Computed values

## amorphous phase of In-Ga-Zn-O with 2:1:1 cation stoichiometry, In atom (with a share of the trapped electrons; neighbours O at 2.19, 2.20 and 2.26 Å; nearest metal Zn at 2.61 Å; 2.71 Å from the defect) at interstitial H (charge -1; as a hydroxyl; nearest metals Ga at 2.4 Å, In at 2.5 Å, Ga at 2.7 Å, Zn at 2.7 Å and In at 2.7 Å)
r2SCAN ΔSCF results
remark: not checked against measurements; a learned potential made the glass; metals trap two of the electrons, and in HSE06 such forms are almost never as stable as charge +1; includes a lasting rearrangement of the glass; without the cell's charged background, about 0.2 eV higher per unit of positive charge
In 3d binding energy relative to the average for indium in the defect-free film: -0.21 eV